First-principles data

Within r²SCAN, Pd6InBi (P4/mmm) is found to have an electrons per atom (filled shells, Bi 6s) of 1.7, a band centre from the Fermi level (filled shells, Bi 6s) of -11.20 eV, an electrons per atom (filled shells, Bi 6p) of 2.9 and a band centre from the Fermi level (filled shells, Bi 6p) of -4.59 eV.

LaY12In3 (P4/mmm) was studied in r²SCAN, where its electrons per atom (filled shells, In 5s) equals 1.2, its band centre from the Fermi level (filled shells, In 5s) equals -5.64 eV, its electrons per atom (filled shells, In 5p) equals 2.6 and its band centre from the Fermi level (filled shells, In 5p) equals -1.66 eV.

Within r²SCAN, Fe2VGa (P4/mmm) is found to have an electrons per atom (filled shells, Fe 3d) of 6.9, a band centre from the Fermi level (filled shells, Fe 3d) of -2.17 eV, an electrons per atom (filled shells, V 3d) of 3.9, a band centre from the Fermi level (filled shells, V 3d) of -2.23 eV, an electrons per atom (filled shells, Ga 4s) of 1.1 and a band centre from the Fermi level (filled shells, Ga 4s) of -7.56 eV.

Within r2SCAN+rVV10, Cs2Au2VTe4 (C222) is found to have an electrons per atom (filled shells, Te 5s) of 1.8, a band centre from the Fermi level (filled shells, Te 5s) of -11.56 eV, an electrons per atom (filled shells, Te 5p) of 4.7 and a band centre from the Fermi level (filled shells, Te 5p) of -2.86 eV.

C10H9N3O2 (P21) was studied in r2SCAN+rVV10, where its electrons per atom (filled shells, N 2p) equals 3.4 and its band centre from the valence band top (filled shells, N 2p) equals -4.08 eV.

HfTa3Fe8 (R3m) was studied in r²SCAN, where its electrons per atom (filled shells, Hf 5d) equals 3.2, its band centre from the Fermi level (filled shells, Hf 5d) equals -2.72 eV, its electrons per atom (filled shells, Ta 5d) equals 4.1, its band centre from the Fermi level (filled shells, Ta 5d) equals -2.62 eV, its electrons per atom (filled shells, Fe 3d) equals 6.7 and its band centre from the Fermi level (filled shells, Fe 3d) equals -2.74 eV.

Within r²SCAN, Mg3PtIn (Pmmn) is found to have an electrons per atom (filled shells, Pt 5d) of 9.4, a band centre from the Fermi level (filled shells, Pt 5d) of -3.57 eV, an electrons per atom (filled shells, In 5s) of 1.5, a band centre from the Fermi level (filled shells, In 5s) of -6.08 eV, an electrons per atom (filled shells, In 5p) of 3.3 and a band centre from the Fermi level (filled shells, In 5p) of -2.57 eV.

Within r²SCAN, Ca6Al2Bi (Immm) is found to have an electrons per atom (filled shells, Al 3p) of 3.3, a band centre from the Fermi level (filled shells, Al 3p) of -1.35 eV, an electrons per atom (filled shells, Bi 6s) of 1.9, a band centre from the Fermi level (filled shells, Bi 6s) of -10.90 eV, an electrons per atom (filled shells, Bi 6p) of 4.7 and a band centre from the Fermi level (filled shells, Bi 6p) of -2.37 eV.

Within r²SCAN, Ca4Zn (I4/mmm) is found to have an electrons per atom (filled shells, Zn 3d) of 10 and a band centre from the Fermi level (filled shells, Zn 3d) of -7.12 eV.

Zr2PdAu (Pmc21) was studied in r²SCAN, where its electrons per atom (filled shells, Zr 4d) equals 3.0, its band centre from the Fermi level (filled shells, Zr 4d) equals -2.22 eV, its electrons per atom (filled shells, Pd 4d) equals 9.1, its band centre from the Fermi level (filled shells, Pd 4d) equals -3.86 eV, its electrons per atom (filled shells, Au 5d) equals 9.4 and its band centre from the Fermi level (filled shells, Au 5d) equals -5.69 eV.

Within r²SCAN, BaMgPdGa (R3m) is found to have an electrons per atom (filled shells, Ga 4p) of 3.0 and a band centre from the Fermi level (filled shells, Ga 4p) of -2.12 eV.

YPdSb2 (P4/nmm) was studied in r²SCAN, where its electrons per atom (filled shells, Y 4d) equals 2.1, its band centre from the Fermi level (filled shells, Y 4d) equals -2.67 eV, its electrons per atom (filled shells, Pd 4d) equals 9.4, its band centre from the Fermi level (filled shells, Pd 4d) equals -3.32 eV, its electrons per atom (filled shells, Sb 5s) equals 1.6 and its band centre from the Fermi level (filled shells, Sb 5s) equals -9.60 eV.

Within r2SCAN+rVV10, K4CeAc3S8 (R-3m) is found to have an electrons per atom (filled shells, K 3p) of 6.0, a band centre from the valence band top (filled shells, K 3p) of -14.26 eV, an electrons per atom (filled shells, Ce 5d) of 1.7, an electrons per atom (filled shells, Ce 4f) of 1.2, a band centre from the valence band top (filled shells, Ce 4f) of -0.26 eV and an electrons per atom (filled shells, Ac 6d) of 1.8.

Y8AuTe4Se3 (R-3m) was studied in r2SCAN+rVV10, where its electrons per atom (filled shells, Y 4d) equals 2.2, its band centre from the Fermi level (filled shells, Y 4d) equals -3.18 eV, its electrons per atom (filled shells, Au 5d) equals 9.4, its band centre from the Fermi level (filled shells, Au 5d) equals -5.46 eV, its electrons per atom (filled shells, Te 5s) equals 1.6 and its band centre from the Fermi level (filled shells, Te 5s) equals -12.68 eV.

Ba2CdPoO6 (Fm-3m) was studied in r²SCAN, where its electrons per atom (filled shells, Ba 5p) equals 5.9, its band centre from the valence band top (filled shells, Ba 5p) equals -10.75 eV, its electrons per atom (filled shells, Cd 4d) equals 9.9, its band centre from the valence band top (filled shells, Cd 4d) equals -6.32 eV, its electrons per atom (filled shells, Po 6p) equals 1.3 and its band centre from the valence band top (filled shells, Po 6p) equals -4.41 eV.

La2CoRhN (P4/mmm) was studied in r²SCAN, where its electrons per atom (filled shells, La 5d) equals 2.0, its band centre from the Fermi level (filled shells, La 5d) equals -2.30 eV, its electrons per atom (filled shells, La 4f) equals 0.2, its band centre from the Fermi level (filled shells, La 4f) equals -1.88 eV, its electrons per atom (filled shells, Co 3d) equals 7.5 and its band centre from the Fermi level (filled shells, Co 3d) equals -2.34 eV.

Within r²SCAN, Ba2RhAgGa (P4/nmm) is found to have an electrons per atom (filled shells, Ba 5p) of 6.0, a band centre from the Fermi level (filled shells, Ba 5p) of -14.19 eV, an electrons per atom (filled shells, Rh 4d) of 8.5, a band centre from the Fermi level (filled shells, Rh 4d) of -2.35 eV, an electrons per atom (filled shells, Ag 4d) of 9.9 and a band centre from the Fermi level (filled shells, Ag 4d) of -5.31 eV.

TmCo12B6 (R-3m) was studied in r²SCAN, where its electrons per atom (filled shells, Tm 5d) equals 2.0, its band centre from the Fermi level (filled shells, Tm 5d) equals -3.09 eV, its electrons per atom (filled shells, Co 3d) equals 7.8, its band centre from the Fermi level (filled shells, Co 3d) equals -2.35 eV, its electrons per atom (filled shells, B 2p) equals 2.7 and its band centre from the Fermi level (filled shells, B 2p) equals -4.47 eV.

Within r²SCAN, VRu2Ir (Amm2) is found to have an electrons per atom (filled shells, V 3d) of 3.8, a band centre from the Fermi level (filled shells, V 3d) of -2.09 eV, an electrons per atom (filled shells, Ru 4d) of 7.2, a band centre from the Fermi level (filled shells, Ru 4d) of -2.90 eV, an electrons per atom (filled shells, Ir 5d) of 7.8 and a band centre from the Fermi level (filled shells, Ir 5d) of -3.67 eV.

Within r²SCAN, Th3P4-type U3As4 is found to have an electrons per atom (filled shells, U 6d) of 2.6, an electrons per atom (filled shells, U 5f) of 2.9, a band centre from the Fermi level (filled shells, U 5f) of -0.69 eV, an electrons per atom (filled shells, As 4s) of 1.4, a band centre from the Fermi level (filled shells, As 4s) of -10.43 eV and an electrons per atom (filled shells, As 4p) of 3.4.

PbAc2Br2 (R-3m) was studied in r2SCAN+rVV10, where its electrons per atom (filled shells, Pb 6s) equals 1.4, its band centre from the valence band top (filled shells, Pb 6s) equals -7.77 eV, its electrons per atom (filled shells, Pb 6p) equals 3.1, its band centre from the valence band top (filled shells, Pb 6p) equals -0.85 eV, its electrons per atom (filled shells, Ac 6d) equals 1.7 and its electrons per atom (filled shells, Ac 5f) equals 0.3.

Within r²SCAN, Sc3CrRu4 (P4/mmm) is found to have an electrons per atom (filled shells, Sc 3d) of 1.8, a band centre from the Fermi level (filled shells, Sc 3d) of -1.94 eV, an electrons per atom (filled shells, Cr 3d) of 4.9, a band centre from the Fermi level (filled shells, Cr 3d) of -2.15 eV, an electrons per atom (filled shells, Ru 4d) of 7.5 and a band centre from the Fermi level (filled shells, Ru 4d) of -2.00 eV.

Within r²SCAN, ordered In0.3Ga0.7 (C2/m) is found to have an electrons per atom (filled shells, Ga 4p) of 1.9 and a band centre from the Fermi level (filled shells, Ga 4p) of -3.75 eV.

Within r²SCAN, ScTi5In2 (Amm2) is found to have an electrons per atom (filled shells, In 5p) of 2.9 and a band centre from the Fermi level (filled shells, In 5p) of -2.32 eV.